Formula & Symmetry & Case & Functional & Result \\
\hline
Sn4Se5S3 & Cm & two-dimensional crystal, 3-layer slab & PET-MAD-S 1.6+D3(BJ) (machine-learned potential) & energy of cleavage 0.3 J/m² \\
MoWSe4 & Pmma & two-dimensional crystal, 2-layer slab & rev-vdW-DF2 & EA 4.1 eV \\